When ordered Fe3Ga0.5Al0.5 [P4/mmm] is calculated with r2SCAN, the compression modulus is 171 GPa.
We ran r2SCAN on Sn4CGe3 [P3m1] and found that its compression modulus is 60 GPa.
We ran PBEsol on Mg2CuAlS4 [I-42m] and found that its compression modulus is 71 GPa.
When Al5LiIr6 [Cmmm] is calculated with PET-MAD-S 1.6 (machine-learned potential), the compression modulus is 212 GPa.
We ran EAM (force field) on CoNiCu3 [Imm2] and found that its compression modulus is 131 GPa.
We ran MACE-MPA-0 (machine-learned potential) on BaTiSe3 (barium titanium selenide) [Pm-3m] and found that its compression modulus is 51 GPa.
We ran PBEsol on AlNaGeSe4 [I-4] and found that its compression modulus is 21 GPa.
When tetragonal thallium indium selenide is calculated with LDA, the compression modulus is 36 GPa.